B1WC predicts that Ga$_{4}$B$_{2}$N$_{4}$AsP in Cm has a calculated energy band gap of 2.0 eV.